clean Si(001)-2×1 with one As atom at the nearest top-layer site of the same type, not bonded to the site, reaction SiH4(g) → SiH3* + H* (dissociative adsorption) at the two atoms of one dimer (bare Si and bare Si), slab model with a 2.36 nm² lateral cell by transition-state theory on rev-vdW-DF2//r2SCAN+rVV10 (remark: r2SCAN+rVV10 missed its lab check on barriers) => base-10 logarithm of the per-site rate (s⁻¹, per free site) of barrier crossing from the gas at 1 Torr and 400 °C 2.5, base-10 logarithm of the per-site rate (s⁻¹, per free site) of barrier crossing from the gas at 1 Torr and 600 °C 2.6, base-10 logarithm of the per-site rate (s⁻¹, per free site) of barrier crossing from the gas at 1 Torr and 800 °C 2.7, base-10 logarithm of the per-site rate (s⁻¹, per free site) of barrier crossing from the gas at 1 Torr and 1000 °C 2.9, log10(k/s⁻¹) from the adsorbed state at 400 °C 9.4, log10(k/s⁻¹) from the adsorbed state at 600 °C 10.0
Ge(100)-(2×1), with one H on each dimer atom, etch step (*Ge)2(*GeH)GeF + H2O(g) → (*Ge)(*GeH)GeF(OH) + *GeH (H2O breaking the Ge-Ge back bond), 1.28 nm² cell by transition-state theory on HSE06-D3(BJ)//r2SCAN+rVV10 (remark: r2SCAN+rVV10 missed its lab check on barriers) => log10 reaction rate (s⁻¹ per free site, from gas, 1 Torr, 25 °C) -19.2, log10 reaction rate (s⁻¹ per free site, from gas, 1 Torr, 250 °C) -10.1, log10 reaction rate (s⁻¹ per free site, from gas, 1 Torr, 600 °C) -5.0, log10(k/s⁻¹) for barrier crossing from the adsorbed state at 25 °C -16.2, log10(k/s⁻¹) for barrier crossing from the adsorbed state at 250 °C -4.6, log10(k/s⁻¹) for barrier crossing from the adsorbed state at 600 °C 1.6
H-Si(100) surface (2×1, 1 H on each dimer atom), etch step H2O2(g) → OH (on the site's neighbour Si) + OH (on the site's own Si), with the surface's Si-Si parted (the first reaction of H2O2 near the Si-O back bond of (*O)2(*SiH)SiH; O inserted in two of its back bonds), simulation box with 1.18 nm² in-plane area by transition-state theory on HSE06-D3(BJ)//r2SCAN+rVV10 (remark: r2SCAN+rVV10 missed its lab check on barriers; another bond may react more easily) => log10 reaction rate (s⁻¹ per free site, from gas, 1 Torr, 25 °C) -8.9, log10 reaction rate (s⁻¹ per free site, from gas, 1 Torr, 250 °C) -4.1, log10 reaction rate (s⁻¹ per free site, from gas, 1 Torr, 600 °C) -1.3, log10(k/s⁻¹) for barrier crossing from the adsorbed state at 25 °C -1.6, log10(k/s⁻¹) for barrier crossing from the adsorbed state at 250 °C 4.4
hydroxyl-covered alpha-Al<sub>2</sub>O<sub>3</sub>(0001) with 15.3 OH groups per square nanometer in bridging positions, etch step *Al + *OH + HF(g) → *Al-F + H2O(g) (HF turning OH into H2O), periodic surface cell, 1.37 nm² in area by transition-state theory on RPBE//r2SCAN+rVV10 (remark: not checked against measurements; a lower path may exist) => log10 of the rate per empty site in s⁻¹ for gas-phase reactant at 1 Torr crossing the barrier at 250 °C -6.4, log10 of the rate per empty site in s⁻¹ for gas-phase reactant at 1 Torr crossing the barrier at 600 °C -2.6, log10(k/s⁻¹) from the adsorbed state at 25 °C -12.1, log10(k/s⁻¹) from the adsorbed state at 250 °C -1.2, log10(k/s⁻¹) from the adsorbed state at 600 °C 4.6
H-covered Si<sub>0.5</sub>Ge<sub>0.5</sub>(001) 2×1 surface, epitaxially strained by −2.0% to match Si, reaction BH3(g) + H* → BH2* + H2(g) (exchange with a surface group; the two bonds swap partners) at a surface Si atom, slab model with a 2.36 nm² lateral cell by transition-state theory on RPBE//r2SCAN+rVV10 (remark: not checked against measurements; one random arrangement of the alloy; other bonds change too) => base-10 logarithm of the per-site rate (s⁻¹, per free site) of barrier crossing from the gas at 1 Torr and 400 °C 3.5, base-10 logarithm of the per-site rate (s⁻¹, per free site) of barrier crossing from the gas at 1 Torr and 600 °C 4.0, base-10 logarithm of the per-site rate (s⁻¹, per free site) of barrier crossing from the gas at 1 Torr and 800 °C 4.3, base-10 logarithm of the per-site rate (s⁻¹, per free site) of barrier crossing from the gas at 1 Torr and 1000 °C 4.5
β-phase Si<sub>3</sub>N<sub>4</sub>(0001) with surface group densities of 6.0 nm⁻² (NH<sub>2</sub>) and 6.0 nm⁻² (NH), reaction N-AlCl2* + NH3 → N-AlCl(NH2)* + HCl (co-reactant's ligand exchange; following N-H* + AlCl3 → N-AlCl2* + HCl; the grafted Al is bonded to one N and two NH2 of the surface), slab model with a 1.50 nm² lateral cell by transition-state theory on ωB97M-V//r2SCAN+rVV10 (remark: r2SCAN+rVV10 missed its lab check on barriers; the products lie above the transition state) => base-10 logarithm of the per-site rate (s⁻¹, per free site) of barrier crossing from the gas at 1 Torr and 100 °C -3.3, base-10 logarithm of the per-site rate (s⁻¹, per free site) of barrier crossing from the gas at 1 Torr and 200 °C -2.1, base-10 logarithm of the per-site rate (s⁻¹, per free site) of barrier crossing from the gas at 1 Torr and 300 °C -1.3, base-10 logarithm of the per-site rate (s⁻¹, per free site) of barrier crossing from the gas at 1 Torr and 400 °C -0.7, log10 of the rate coefficient in s⁻¹ for the barrier crossing out of an intermediate at 100 °C 2.0, log10 of the rate coefficient in s⁻¹ for the barrier crossing out of an intermediate at 200 °C 4.2
silanol-terminated alpha-quartz SiO<sub>2</sub> (0001) surface, 9.7 OH nm⁻², all geminal, etch step (*O)2Si(OH)2 + FNO(g) → (*O)2SiF(OH) + OH(NO)(g) (FNO replacing OH), periodic surface cell, 1.44 nm² in area by transition-state theory on r2SCAN+rVV10 (remark: this method missed its lab check on barriers; a lower path may exist) => log10 of the rate per empty site in s⁻¹ for gas-phase reactant at 1 Torr crossing the barrier at 25 °C -4.5, log10 of the rate per empty site in s⁻¹ for gas-phase reactant at 1 Torr crossing the barrier at 250 °C -2.4, log10 of the rate per empty site in s⁻¹ for gas-phase reactant at 1 Torr crossing the barrier at 600 °C -1.1, log10(k/s⁻¹) from the adsorbed state at 25 °C 0.9, log10(k/s⁻¹) from the adsorbed state at 250 °C 5.0, log10(k/s⁻¹) from the adsorbed state at 600 °C 7.2
clean Si(001)-2×1 with one P atom at the nearest top-layer site of the same type, not bonded to the site, reaction SiH3CH3(g) → SiH2CH3* + H* (dissociative adsorption) at the two atoms of one dimer (bare Si and bare Si), slab model with a 2.36 nm² lateral cell by transition-state theory on r2SCAN+rVV10 (remark: this method missed its lab check on barriers) => base-10 logarithm of the per-site rate (s⁻¹, per free site) of barrier crossing from the gas at 1 Torr and 400 °C 3.3, base-10 logarithm of the per-site rate (s⁻¹, per free site) of barrier crossing from the gas at 1 Torr and 600 °C 3.0, base-10 logarithm of the per-site rate (s⁻¹, per free site) of barrier crossing from the gas at 1 Torr and 800 °C 2.8, base-10 logarithm of the per-site rate (s⁻¹, per free site) of barrier crossing from the gas at 1 Torr and 1000 °C 2.8, log10(k/s⁻¹) from the adsorbed state at 400 °C 9.7, log10(k/s⁻¹) from the adsorbed state at 600 °C 10.3
hydrogen-terminated Si(001)-2×1 surface with one carbon atom just beneath the reaction site, reaction SiH4(g) + H* → SiH3* + H2(g) (exchange with a surface group; the molecule's Si atom gives one of its own H atoms to the leaving group, and takes the surface's) at a surface Si atom, slab model with a 2.36 nm² lateral cell by transition-state theory on ωB97M-V//r2SCAN+rVV10 (remark: not checked against measurements) => base-10 logarithm of the per-site rate (s⁻¹, per free site) of barrier crossing from the gas at 1 Torr and 400 °C -11.8, base-10 logarithm of the per-site rate (s⁻¹, per free site) of barrier crossing from the gas at 1 Torr and 600 °C -7.8, base-10 logarithm of the per-site rate (s⁻¹, per free site) of barrier crossing from the gas at 1 Torr and 800 °C -5.3, base-10 logarithm of the per-site rate (s⁻¹, per free site) of barrier crossing from the gas at 1 Torr and 1000 °C -3.5, log10(k/s⁻¹) from the adsorbed state at 400 °C -4.8, log10(k/s⁻¹) from the adsorbed state at 600 °C -0.6
otherwise H-covered Si0.75Ge0.25(001)-2×1, reaction SiHCl3(g) → SiHCl2* + Cl* (dissociative adsorption) at the two atoms of one dimer (bare Si and bare Si), 2.41 nm² cell by transition-state theory on HSE06-D3(BJ)//r2SCAN+rVV10 with a ωB97M-V cluster correction (remark: r2SCAN+rVV10 missed its lab check on barriers; one random arrangement of the alloy) => base-10 logarithm of the per-site rate (s⁻¹, per free site) of barrier crossing from the gas at 1 Torr and 400 °C 2.7, base-10 logarithm of the per-site rate (s⁻¹, per free site) of barrier crossing from the gas at 1 Torr and 600 °C 2.4, base-10 logarithm of the per-site rate (s⁻¹, per free site) of barrier crossing from the gas at 1 Torr and 800 °C 2.3, base-10 logarithm of the per-site rate (s⁻¹, per free site) of barrier crossing from the gas at 1 Torr and 1000 °C 2.2, log10(k/s⁻¹) from the adsorbed state at 400 °C 10.3, log10(k/s⁻¹) from the adsorbed state at 600 °C 10.6
bare NiAl(110), etch step NF3(g) → F (on 1 Al) + 2 F (each on 2 Al) + N (on 2 Al and 2 Ni) (NF3 breaking its N-F bond), 0.92 nm² cell by transition-state theory on RPBE//r2SCAN+rVV10 (remark: not checked against measurements) => log10 of the rate per empty site in s⁻¹ for gas-phase reactant at 1 Torr crossing the barrier at 25 °C -10.5, log10 of the rate per empty site in s⁻¹ for gas-phase reactant at 1 Torr crossing the barrier at 250 °C -5.1, log10 of the rate per empty site in s⁻¹ for gas-phase reactant at 1 Torr crossing the barrier at 600 °C -2.0
(01-12) facet of InF<sub>3</sub>, ligand transfer F* + SiHCl(CH3)2 → Cl* + SiHF(CH3)2, which hands Cl to a top In atom (originally bonded to 6 F), periodic surface cell, 1.17 nm² in area by transition-state theory on rev-vdW-DF2//r2SCAN+rVV10 (remark: r2SCAN+rVV10 missed its lab check on barriers) => log10 of the rate per empty site in s⁻¹ for gas-phase reactant at 1 Torr crossing the barrier at 150 °C 2.9, log10 of the rate per empty site in s⁻¹ for gas-phase reactant at 1 Torr crossing the barrier at 250 °C 2.6, log10 of the rate per empty site in s⁻¹ for gas-phase reactant at 1 Torr crossing the barrier at 350 °C 2.5, log10(k/s⁻¹) from the adsorbed state at 150 °C 10.8, log10(k/s⁻¹) from the adsorbed state at 250 °C 11.3, log10(k/s⁻¹) from the adsorbed state at 350 °C 11.6